{"compound": "LuScNAs", "space_group": "P21/m", "system": "2 + 2 superlattice", "method": "DFT (r2SCAN)", "volume [A^3/atom]": 16.6}
{"compound": "YbPtSb", "space_group": "No. 216", "method": "DFT (PBEsol)", "volume [A^3/atom]": 23.1}
{"compound": "niobium diselenide", "space_group": "No. 166", "method": "PBEsol+DMFT", "max. long-lived d moment (PM state) [Bohr magnetons]": 0.193, "highest instantaneous on-site magnetic moment of the d electrons [Bohr magnetons]": 1.706, "quasiparticle mass enhancement 1/Z": 1.126}
{"compound": "SrNiAu2", "space_group": "No. 160", "method": "DFT (PBEsol)", "formation enthalpy [eV/atom]": -0.31}
{"compound": "CrMnAs2", "space_group": "Pmn21", "method": "SevenNet-0 (machine-learned potential)", "volume [A^3/atom]": 14.6}
{"compound": "Pb3SnSeSTe2", "space_group": "Cm", "system": "1 + 1 superlattice", "method": "DFT (r2SCAN)", "formation enthalpy [eV/atom]": -0.51}
{"compound": "CdSiAsP", "space_group": "No. 24", "system": "1/1 superlattice", "method": "hybrid DFT (HSE06)", "reciprocal of the direction-averaged inverse hole effective mass [m0]": 0.251}
{"compound": "Ti2CoRhCu2", "space_group": "No. 38", "system": "1/1 superlattice", "method": "DFT (PBEsol)", "formation enthalpy [eV/atom]": -0.37}
{"compound": "ordered Al0.5In0.5Se", "space_group": "No. 59", "system": "2/2 superlattice", "method": "DFT (r2SCAN)", "mean separation ⟨d⟩ between aluminum and its 6 closest neighbors [Å]": 2.607}
{"compound": "BaCo3Pb2", "space_group": "No. 191", "method": "LDA (VWN)", "density of states N(E) averaged over approximately E_F ± 0.4 eV [states/eV per atom]": 1.412}
{"compound": "Zr3In", "space_group": "Pm-3n", "method": "DFT (r2SCAN)", "cell parameter a [Å]": 5.646, "ρ_calc [g/cm3]": 7.169, "average distance from each atom to its closest neighbor [Å]": 2.906, "mean separation ⟨d⟩ between indium and its 12 closest neighbors [Å]": 3.156}
{"compound": "Mg4Ag6InHg", "space_group": "No. 11", "system": "2/2 superlattice", "method": "hybrid DFT (HSE06)", "remark": "doubtful: it includes the strain energy of another functional's geometry", "formation enthalpy [eV/atom]": -0.19}
{"compound": "ZrNbMo2Si2", "space_group": "No. 31", "method": "DFT (PBEsol)", "density of states N(E) averaged over approximately E_F ± 0.4 eV [states/eV per atom]": 0.600}
{"compound": "HfTiAg2", "space_group": "P4mm", "system": "1 + 1 superlattice", "method": "DFT (r2SCAN)", "calculated band-gap energy [eV]": 0.00}
{"compound": "MgYCuAsP", "space_group": "No. 156", "system": "2/2 superlattice", "method": "WC", "remark": "doubtful: the gap is so narrow that the bands may be crossed or inverted", "calculated band-gap energy [eV]": 0.08}
{"compound": "KGdSeS", "space_group": "P2/m", "method": "DFT (r2SCAN)", "net spin moment [μ_B/atom]": 1.75}